Simulation summary

TaSn2 in Fddd; LDA; bulk modulus 121 GPa
Cu7Ti10S20 in Cm; r2SCAN+rVV10; bulk modulus 87 GPa
Y3Fe4GaO12 in I-42d; r2SCAN+U; bulk modulus 167 GPa
Cu₂SeSiTe₂ in Cmc2₁; r2SCAN+rVV10; bulk modulus 65 GPa
C₂WY in Pnma; PBEsol; bulk modulus 222 GPa
Ir₂MgSi in P4/mmm; r2SCAN; bulk modulus 191 GPa
Bi₂BrLuO₄ in P4/mmm; r2SCAN; bulk modulus 77 GPa
Cr₁₁Si₂₄W in F222; r2SCAN; bulk modulus 217 GPa
Au₃In₂₀MoSe₃₂ in Cm; r2SCAN+rVV10; bulk modulus 34 GPa
SbSe₃Y in P2₁/m; r2SCAN+D4; bulk modulus 29 GPa
α-Bi₂Rh; r2SCAN+rVV10; bulk modulus 98 GPa
Al6Ge5 in R-3c; r2SCAN; bulk modulus 74 GPa
Ag₈CrS₈Sb₇ in P1; r2SCAN+rVV10; bulk modulus 41 GPa
SrCu2Al3 in P6/mmm; r2SCAN; bulk modulus 83 GPa
Ba7ScW8O32 in P1; PBEsol; bulk modulus 59 GPa
Fe4Co5Ge in C2/m; r2SCAN; bulk modulus 199 GPa